Within AM05, Y2C electride in R-3m is found to have a density of states within about 0.2 eV of the Fermi level of 0.929 states/eV per atom and a mean Fermi velocity of 2.170 10⁵ m/s.